First-principles data

In7N3Sb2As2 (P1) by LAK -> reflectance at 589 nm 36.02 %, refractive index at 589 nm 3.564, extinction coefficient at 589 nm 1.205, refractive index at 193 nm 1.566, extinction coefficient at 193 nm 2.067
zeta′-Au5Sn by DFT-PBEsol -> reflectance at 589 nm 69.18 %, refractive index at 589 nm 1.779, extinction coefficient at 589 nm 3.920, extinction coefficient at 193 nm 1.747
RbCuGaF6 (P312) by DFT-r2SCAN -> reflectance at 589 nm 3.259 %, refractive index at 589 nm 1.440, extinction coefficient at 589 nm 0.016, refractive index at 193 nm 1.441, extinction coefficient at 193 nm 0.015
Zr2TiPd2Ni2As4 (Pm) by LAK -> reflectance at 589 nm 52.01 %, refractive index at 589 nm 3.498, extinction coefficient at 589 nm 2.988, refractive index at 193 nm 1.895, extinction coefficient at 193 nm 1.976
ZrRuSi (P-62m), +4.5% [11-20] uniaxial strain by TM (remark: doubtful: the k-mesh, or the interpolation on it, may be too coarse) -> reflectance at 589 nm 53.61 %, refractive index at 589 nm 4.195, extinction coefficient at 589 nm 3.030
Cd2SnSSe2 (P-3m1) by DFT-PBEsol -> reflectance at 589 nm 36.84 %, refractive index at 589 nm 2.785, extinction coefficient at 589 nm 1.820, refractive index at 193 nm 1.116, extinction coefficient at 193 nm 1.587
K2BaPtO4 (I-4m2), biaxial ε_∥ = -1%, (001) plane by DFT-PBEsol -> reflectance at 589 nm 17.21 %, refractive index at 589 nm 1.409, extinction coefficient at 589 nm 1.002, refractive index at 193 nm 2.291, extinction coefficient at 193 nm 1.000
PdPt3Ge8 (Pm-3m) by DFT-PBEsol (remark: doubtful) -> reflectance at 589 nm 60.34 %, refractive index at 589 nm 2.504, extinction coefficient at 589 nm 3.603
TaSi2 (tantalum disilicide) (Pnma) by DFT-r2SCAN -> reflectance at 589 nm 38.11 %, refractive index at 589 nm 3.553, extinction coefficient at 589 nm 1.494, refractive index at 193 nm 2.206, extinction coefficient at 193 nm 3.489 [measured: TaSi2 (P6222): refractive index 3.607]
SrCoCuGa2 (P4/mmm) by TM -> reflectance at 589 nm 51.88 %, refractive index at 589 nm 4.335, extinction coefficient at 589 nm 2.752, refractive index at 193 nm 1.192, extinction coefficient at 193 nm 1.942
Hf3IrHg2Al3 (P-62m), at 12 gigapascals by LAK -> reflectance at 589 nm 48.07 %, refractive index at 589 nm 3.827, extinction coefficient at 589 nm 2.485, refractive index at 193 nm 1.766, extinction coefficient at 193 nm 2.231
corundum-type V2O3 (R-3c), +1% biaxial strain in the (11-20) plane by DFT-PBEsol (remark: doubtful: two programs disagree under PBEsol) -> reflectance at 589 nm 51.80 %, refractive index at 589 nm 2.211, extinction coefficient at 589 nm 2.835, extinction coefficient at 193 nm 1.151
SrPbZnSb2 (Cmc2_1) by DFT (LDA) -> reflectance at 589 nm 56.36 %, refractive index at 589 nm 4.337, extinction coefficient at 589 nm 3.357, refractive index at 193 nm 0.545, extinction coefficient at 193 nm 1.881
MnCr6Al5 (Cmmm) by DFT-PBEsol (remark: doubtful) -> reflectance at 589 nm 57.72 %, refractive index at 589 nm 3.757, extinction coefficient at 589 nm 3.594, refractive index at 193 nm 2.300, extinction coefficient at 193 nm 1.883
Rb2TeO2F4 (I4/m), -1.5% [100] uniaxial strain by DFT-PBEsol -> reflectance at 589 nm 5.615 %, refractive index at 589 nm 1.621, extinction coefficient at 589 nm 0.000, refractive index at 193 nm 1.510, extinction coefficient at 193 nm 0.162
TiPdGe (Pnma) by TPSS -> reflectance at 589 nm 54.76 %, refractive index at 589 nm 3.299, extinction coefficient at 589 nm 3.269, refractive index at 193 nm 1.535, extinction coefficient at 193 nm 1.950
Cr3RuAl4 (P4/mmm) by r²SCAN+rVV10 -> reflectance at 589 nm 47.81 %, refractive index at 589 nm 3.439, extinction coefficient at 589 nm 2.579, refractive index at 193 nm 2.373, extinction coefficient at 193 nm 1.859
PtCu3 (Pmm2) by DFT-PBEsol -> reflectance at 589 nm 63.14 %, refractive index at 589 nm 2.393, extinction coefficient at 589 nm 3.802, extinction coefficient at 193 nm 1.684
W3Pb (Pm-3n) by DFT-PBEsol -> reflectance at 589 nm 56.42 %, refractive index at 589 nm 4.591, refractive index at 193 nm 2.106, extinction coefficient at 193 nm 2.403
Ti2TaVN2 (P4mm), -1.5% biaxial strain in the (100) plane, other dimensions held by DFT-r2SCAN -> reflectance at 589 nm 54.60 %, refractive index at 589 nm 2.843, extinction coefficient at 589 nm 3.206, refractive index at 193 nm 1.790, extinction coefficient at 193 nm 2.368
Al6N2P3As (P3m1), at 2 GPa by DFT-r2SCAN -> reflectance at 589 nm 24.41 %, refractive index at 589 nm 2.951, extinction coefficient at 589 nm 0.074, refractive index at 193 nm 2.086, extinction coefficient at 193 nm 2.625
MoSn2S2Se4 (P3m1), at 6 gigapascals by r²SCAN+rVV10 -> reflectance at 589 nm 30.64 %, refractive index at 589 nm 3.312, extinction coefficient at 589 nm 0.712, refractive index at 193 nm 2.114, extinction coefficient at 193 nm 2.411
CeAu2Si2 (I4/mmm) by DFT-PBEsol -> reflectance at 589 nm 52.60 %, refractive index at 589 nm 3.052, extinction coefficient at 589 nm 3.055, refractive index at 193 nm 1.515, extinction coefficient at 193 nm 2.191
L12 titanium trialuminide (Pm-3m), biaxial ε_∥ = +1.5%, (001) plane by DFT-PBEsol -> reflectance at 589 nm 51.27 %, refractive index at 589 nm 3.181, extinction coefficient at 589 nm 2.937, refractive index at 193 nm 0.645, extinction coefficient at 193 nm 2.988